Calculations on Cd₄ZnTe₅ (R3m, no. 160) with HSE06 yield a HSE06 BTE lattice thermal conductivity κL in the best-conducting direction at 300 K of 4.66 W/m-K.
With HSE06, we obtain for CuInGeSe₄ (I-4, no. 82) a HSE06 BTE lattice thermal conductivity κL in the best-conducting direction at 300 K of 6.61 W/m-K.